Calculated properties

When orthorhombic Zn5S4Se [Immm, #71] is calculated with DFT-PBE, the heat of formation is -0.5 eV/atom.
We ran revTPSS on TaMo3Se5Te3 [Pm] (remark: doubtful: it includes the strain energy of another functional's geometry) and found that its heat of formation is -0.5 eV/atom.
When orthorhombic RuCoNi2Al5 [Pmm2, #25] (at 16 GPa) is calculated with DFT-r2SCAN (remark: doubtful), the magnetic moment is 0.3 Bohr magnetons per atom.
When Y2InN3 [C2/c] is calculated with DFT-PBE, the energy per atom referenced to the Immm atomic arrangement is 1.919 meV/atom.
When rhombohedral Ag2F3 [R-3c, #167] is calculated with WC, the electronic DOS in a window of about ±0.2 eV centered on the Fermi energy is 1.189 states/eV per atom.
We ran DFT (LDA) on cubic InSn3 [Fm-3m, #225] (+1.6% uniaxial strain along [111]) (remark: doubtful) and found that its average Fermi velocity is 10.56 10⁵ m/s.
We ran DFT-PBEsol on monoclinic Ca2SiO4 (dicalcium silicate) [P2_1/c, #14] and found that its VRH shear modulus G is 43.11 GPa, its Hill-averaged Young's modulus is 112.1 GPa, its Poisson's ratio (Voigt–Reuss–Hill average) is 0.300, its polycrystalline longitudinal sound velocity is 7.015 km s⁻¹ and its polycrystalline transverse sound velocity is 3.749 km s⁻¹. When Ca2SiO4 (phase not stated) is measured, the Young's modulus is 140 GPa.
We ran PET-OMat-S+D3(BJ) (machine-learned potential) on KNaNiF4 [Fmm2] (+1% biaxial strain in the (110) plane) and found that its strain energy per atom is 0.830 meV/atom and its average in-plane stress (tensile positive) is 0.909 GPa.